{"compound": "Sc₄InN₅", "space_group": "No. 166", "system": "point defect Nᵢ⁰, 30-atom cell", "method": "DFT (PBEsol)", "remark": "doubtful: the moment doesn't fit the electron count, so bands are partly filled on this k-mesh", "net spin magnetic moment per cell [μ_B]": 0.763, "highest spin magnetic moment among all atomic sites [μ_B]": 0.151}
{"compound": "wurtzite aluminium nitride", "system": "point defect Sn_{Al}, 1 in 24", "method": "DFT (PBEsol)", "net spin magnetic moment per cell [μ_B]": 0.926, "highest spin magnetic moment among all atomic sites [μ_B]": 0.204}
{"compound": "MoAsBr", "system": "point defect Se_{Br} in a sheet, 1 in 12", "method": "DFT (PBEsol)", "remark": "doubtful: the moment doesn't fit the electron count, so bands are partly filled on this k-mesh", "net spin magnetic moment per cell [μ_B]": 0.544, "highest spin magnetic moment among all atomic sites [μ_B]": 0.049}
{"compound": "Hf₂TiVO₈", "space_group": "No. 1", "system": "point defect v_{O}⁰ (next to 2 Hf and 1 V), 36-atom cell", "method": "PBE+U", "net spin magnetic moment per cell [μ_B]": 3, "highest spin magnetic moment among all atomic sites [μ_B]": 1.491}
{"compound": "NaTlO₂", "space_group": "No. 166", "system": "point defect V_{Na}⁰, 28-atom cell", "method": "r2SCAN meta-GGA", "net spin magnetic moment per cell [μ_B]": 1, "highest spin magnetic moment among all atomic sites [μ_B]": 0.090}
{"compound": "Mg3ZnO4", "space_group": "Pmm2", "system": "N substituting for O (site 3 of 4), 1 in 16", "method": "DFT-LDA", "net spin magnetic moment per cell [μ_B]": 1, "highest spin magnetic moment among all atomic sites [μ_B]": 0.441}
{"compound": "GaBSb2", "space_group": "P-4m2", "system": "neutral Sb-on-Ga antisite, 64-atom cell", "method": "HSE03", "remark": "doubtful", "net spin magnetic moment per cell [μ_B]": 0.052}
{"compound": "zinc germanium dinitride (ZnGeN₂)", "space_group": "No. 160", "system": "point defect Ag_{Zn}, 1 in 7", "method": "DFT (PBEsol)", "remark": "doubtful: the moment doesn't fit the electron count, so bands are partly filled on this k-mesh", "net spin magnetic moment per cell [μ_B]": 0.893, "highest spin magnetic moment among all atomic sites [μ_B]": 0.153}